Calculated properties

a free-standing (100) film of 8 cation layers cut from anatase (I41/amd) TiO2, 2×1 cell, with 2 NH3 taken up on each face per 72 Å² cell by one-shot HSE06 on r2SCAN+rVV10 orbitals and geometries (remark: not checked against measurements; sensitive to the arrangement of H; one-shot gaps come out too wide in this compound; the k-mesh can miss a band edge) => electron affinity (from the bulk band edge, mean of both faces) 2.79 eV
m-ZrO2 (-111) slab in vacuum (P21/c, 3 cation layers), surface oxygen replaced by fluorine (2 F per O), 4 O exchanged per side per 44 Å² by one-shot HSE06 on r2SCAN+rVV10 orbitals and geometries (remark: not checked against measurements; the k-mesh can miss a band edge) => electron affinity (from the bulk band edge, mean of both faces) 5.10 eV
freestanding (001)-oriented tetragonal Hf0.5Zr0.5O2 (P42/nmc) thin film with a thickness of 5 cation layers, clean slab, Hf and Zr on alternating planes, indexed to a 3.6 × 3.6 × 5.2 Å bulk cell by one-shot HSE06 on r2SCAN+rVV10 orbitals and geometries (remark: not checked against measurements; the k-mesh can miss a band edge) => electron affinity (from the bulk band edge, mean of both faces) 2.87 eV
substrate-free HfO2 film with a thickness of 8 cation layers, cut parallel to the (011) plane of the polar Pca21 crystal, polar axis along c, 3 O replaced by NH on each surface per 37 Å² cell by one-shot HSE06 on r2SCAN+rVV10 orbitals and geometries (remark: not checked against measurements; sensitive to the arrangement of H; the k-mesh can miss a band edge) => electron affinity (from the bulk band edge, polarization's positive face) -0.60 eV, electron affinity (from the bulk band edge, polarization's negative face) 0.71 eV